Task: estimate the HSE06 result for Sr2WCO6 (P-1) (remark: without LO-TO splitting).
Answer: ω_max(Γ) 824 cm⁻¹

Q: What does PET-OMAD-S (machine-learned potential) give for RbNa2Sc3S6 (Cm) (using the RbNa2Sc3Se6 cell parameters) (remark: doubtful: a control may not isolate what it is meant to, or may not be quite as described; without LO-TO splitting)?
A: The ω_max(Γ) is 306 cm⁻¹.

Q: What does PBEsol give for K4H2ClBr (P2/m) (at p = 8 GPa) (remark: without LO-TO splitting)?
A: The ω_max(Γ) is 889 cm⁻¹.

Q: What does PBEsol give for Mg2SnTe3 (P-3m1) (remark: without LO-TO splitting)?
A: The ω_max(Γ) is 252 cm⁻¹.

Task: estimate the PBEsol result for Ba3ZnO (Pm-3m) (remark: without LO-TO splitting).
Answer: ω_max(Γ) 153 cm⁻¹

Q: What does PBEsol give for In6AlN7 (R3m) (remark: without LO-TO splitting)?
A: The ω_max(Γ) is 734 cm⁻¹.

Q: What does r2SCAN give for SrCuN (P4_2/mmc) (remark: without LO-TO splitting)?
A: The ω_max(Γ) is 630 cm⁻¹.

Q: What does PBEsol give for K2PbGeBr6 (R3) (at p = 6 GPa) (remark: without LO-TO splitting)?
A: The ω_max(Γ) is 202 cm⁻¹.

Task: estimate the PET-MAD-S 1.6 (machine-learned potential) result for PbCu2SiSe2Te2 (C2) (remark: without LO-TO splitting).
Answer: ω_max(Γ) 386 cm⁻¹

Task: estimate the r2SCAN+D3(BJ) result for InGaSe2I2 (Cm) (remark: without LO-TO splitting).
Answer: ω_max(Γ) 262 cm⁻¹

Q: What does PET-OMAD-S (machine-learned potential) give for In2GaSb3 (Imm2) (remark: without LO-TO splitting)?
A: The ω_max(Γ) is 201 cm⁻¹.

Q: What does HSE12 give for TiRuRhGe (F-43m) (using the MnRuRhGe cell parameters) (remark: without LO-TO splitting)?
A: The ω_max(Γ) is 259 cm⁻¹.